First-principles data

[SevenNet-l3i5 (machine-learned potential)] cubic Li₁₁Co₂ (I-43m) (remark: not the ground state): Hill-averaged shear modulus GH = 14.28 GPa, VRH-averaged elastic modulus E = 35.61 GPa, C11 = 45.02 GPa, C12 = 12.66 GPa, C44 = 13.14 GPa, VRH Poisson's ratio = 0.247
[PBE] orthorhombic Sn₂In₂Ag₂Au₃ (Imm2), biaxially strained by -1.5% in the (100) plane: average volume per atom = 23.5 Å³/atom
[PBE] NaAuBr3 (C2/m) (remark: without LO-TO splitting): maximum zone-center phonon frequency (no LO-TO splitting) = 224 1/cm
[HSE06@PBE] rhombohedral lead metagermanate (PbGeO₃) (R32): calculated band-gap energy = 2.03 eV [experimental value: PbGeO3 (phase not stated): optical gap 3.94 eV (powder, nanostructure, flower-like microstructures of nanorods 100-300 nm wide, optical absorption edge)]
[PET-OMat-S (machine-learned potential)] cubic Sc₃BSn (Pm-3m), ε = +2% along [111], all other strain components zero: elastic strain energy = 4.153 meV atom⁻¹, uniaxial stress σ (positive in tension) = 3.215 GPa
[r2SCAN+rVV10] hexagonal AgK₅Se₃ (P-62m): E_f = -0.99 eV per atom
[PBEsol] rhombohedral AlZnScO₄ (R3m), (0001) plane strained biaxially by +2%, remaining dimensions unchanged (remark: without LO-TO splitting): maximum zone-center phonon frequency (no LO-TO splitting) = 671 1/cm
[RPBE] tetragonal CoPb₂N₂ (I4/mmm) (remark: not the ground state): average DOS within approximately ±0.2 eV of the Fermi level = 0.606 states/eV per atom, spin polarization near EF = -27.81 %, maximum spin magnetic moment on a single atom = 1.709 μB
[PBE] orthorhombic PdPtGe₂ (Pmn2₁), pressurized to 2.5 GPa: lattice parameter a = 3.663 angstrom, cell parameter along the b axis = 5.784 angstrom, cell parameter along the c axis = 6.197 angstrom, ρ_calc = 11.30 g/cm³, average nearest-neighbor distance ⟨dNN⟩ = 2.505 angstrom, minimum first-shell distance around Pd = 2.499 angstrom
[LDA] monoclinic AlInScN₃ (Cm), Cm atomic arrangement with 57% mixed pairs: calculated band-gap energy = 1.93 eV
[MACE-MPA-0 (machine-learned potential)] tetragonal Co₄Fe (I4/mmm), [100] axis strained uniaxially by +2%: average volume per atom = 11.3 Å³/atom
[MACE-MPA-0 (machine-learned potential)] cubic MgLi₂ (Fd-3m): isotropic aggregate VP = 5.771 km/s, transverse elastic wave velocity in the polycrystal = 3.168 km/s, θD from the mean sound velocity = 388.1 K
[r2SCAN] B1 silver bromide, biaxially strained by +1% in the (111) plane: elastic strain energy = 0.483 meV atom⁻¹, half-trace of the in-plane stress tensor (compression negative) = 0.344 GPa
[PET-OMat-S (machine-learned potential)] monoclinic Si₈C₃Ge₅ (Cm): Hill-averaged shear modulus GH = 56.39 GPa, VRH-averaged elastic modulus E = 140.0 GPa
[SevenNet-0 (machine-learned potential)] orthorhombic HfGe₂SiO₈ (Pmmm), [001] axis strained uniaxially by +1%: elastic strain energy = 1.289 meV atom⁻¹, uniaxial stress σ (positive in tension) = 4.053 GPa
[HSE06] PbCdSSe (P-6m2), at 6 GPa: calculated band-gap energy = 0.00 eV
[GFN1-xTB (tight binding)] hexagonal MoSSe (P-6m2), biaxially strained by +1% in the (0001) plane (remark: doubtful: it relaxed to a cell whose proportions differ from the given one's by over 8%): conduction-band effective mass = 0.80 m0
[GFN1-xTB (tight binding)] fluorite-type CoSi2 (Fm-3m) (remark: without LO-TO splitting): maximum zone-center phonon frequency (no LO-TO splitting) = 336 1/cm
[r2SCAN] orthorhombic Al₂InN₃ (Cmc2₁), ε = +1.5% along [001], all other strain components zero (remark: doubtful): hole effective mass mh* harmonically averaged over directions = 0.747 m0
[LDA] anatase-type zirconia, biaxially strained by -3% in the (110) plane (remark: doubtful): hole effective mass mh* harmonically averaged over directions = 1.028 m0
[PBEsol] rhombohedral palladium (Pd) (R-3m): minimum optical phonon frequency ω_min at the Γ point (imaginary modes negative) = 65.58 1/cm
[PBEsol] bcc iron (Im-3m): average DOS within approximately ±0.2 eV of the Fermi level = 0.948 states/eV per atom, average electron speed at the Fermi level = 4.158 10⁵ m/s, spin polarization near EF = 44.70 %, Hill-averaged shear modulus GH = 103.1 GPa, VRH-averaged elastic modulus E = 268.1 GPa, C11 = 326.5 GPa [experimental value: shear modulus 83 GPa (bcc), Young's modulus 200 GPa (α), C11 231.4 GPa (α, single crystal)]
[r2SCAN] orthorhombic In₄B₄As₃Bi₅ (Pmm2) (remark: doubtful: it relaxed to a cell whose proportions differ from the given one's by over 8%): average volume per atom = 26.0 Å³/atom
[RPBE] InYSe₂Cl₂, two-dimensional structure: calculated band-gap energy = 2.53 eV